Q: What does r²SCAN+SOC give for V_Ti^0 (site 4 of 4) in tetragonal Ti9ZnIn2 in P4/mmm (24-atom supercell, referenced to the pure elements) (remark: doubtful: it includes the strain energy of another functional's geometry)?
A: The ΔEf is 2.09 eV.

Task: estimate the LDA result for V_S^0 in orthorhombic BSF in Amm2 (24-atom supercell, referenced to the pure elements) (remark: doubtful: it includes the strain energy of another functional's geometry).
Answer: ΔEf 4.25 eV

Task: estimate the r2SCAN result for O_i^0 in orthorhombic Ti2PtPd in Cmmm (32-atom supercell, referenced to the pure elements).
Answer: ΔEf -3.41 eV

Task: estimate the PBEsol result for V_Ti^0 in cubic TiCo7 in Fm-3m (32-atom supercell, Ti-rich conditions) (remark: doubtful).
Answer: ΔEf 2.69 eV

Task: estimate the SCAN+rVV10 result for Hf_i^0 in monoclinic HfZrSe3Te in Pm (24-atom supercell, referenced to the pure elements) (remark: doubtful: it includes the strain energy of another functional's geometry).
Answer: ΔEf -0.85 eV

Task: estimate the PBEsol result for Li_i^0 in rhombohedral Zn7Se5Te2 in R3m (42-atom supercell, referenced to the pure elements).
Answer: ΔEf 0.32 eV

Task: estimate the BEEF-vdW result for V_Zn^0 (14-fold site) in tetragonal Ru4Zn2SnGe in P4/mmm (32-atom supercell, referenced to the pure elements) (remark: doubtful: it includes the strain energy of another functional's geometry).
Answer: ΔEf 1.74 eV

Task: estimate the PET-OMat-S (machine-learned potential) result for V_Cu^0 in tetragonal HfTiNi2Cu2Ga2 in P-4m2 (32-atom supercell, referenced to the pure elements).
Answer: ΔEf 0.13 eV

Q: What does HSE06 give for a neutral Al-on-Zn antisite (site 1 of 3) in Sr2Zn4InAl3 in P-4m2 (30-atom cell, from the pure elements) (remark: doubtful: it includes the strain energy of another functional's geometry)?
A: The ΔEf is -0.19 eV.

Task: estimate the r2SCAN result for V_Zn^0 in trigonal SrZn2P2 in P-3m1 (30-atom supercell, referenced to the pure elements).
Answer: ΔEf 2.72 eV

Q: What does PBEsol give for As_P^0 (site 1 of 2) in orthorhombic Al4P3As in Pmm2 (32-atom supercell, referenced to the pure elements)?
A: The ΔEf is 0.30 eV.

Q: What does PBEsol give for Mn_Nb^0 (next to 12 Mn, 3 Nb and 1 W) in trigonal Nb3WMn8 in P3m1 (36-atom supercell, referenced to the pure elements)?
A: The ΔEf is 0.45 eV.

Task: estimate the SevenNet-0+D3(BJ) (machine-learned potential) result for a neutral S vacancy in K2PbSSe in P-1 (30-atom cell, from the pure elements) (remark: doubtful: it relaxed to a cell whose proportions differ from the given one's by over 8%).
Answer: ΔEf 1.51 eV

Q: What does HSE06 give for a neutral In-on-Mn antisite in V6MnIn in Pm-3 (32-atom cell, from the pure elements) (remark: doubtful: it includes the strain energy of another functional's geometry)?
A: The ΔEf is -1.98 eV.

Task: estimate the r2SCAN result for V_Se^0 (next to 2 Hg and 2 Zn) in monoclinic HgZn5Se3Te3 in Cm (36-atom supercell, referenced to the pure elements).
Answer: ΔEf 1.92 eV

Q: What does r²SCAN+D4 give for a neutral In-on-Ga antisite in famatinite-type In3GaAs4 in I-42m (32-atom cell, from the pure elements) (remark: doubtful: it includes the strain energy of another functional's geometry)?
A: The ΔEf is 0.11 eV.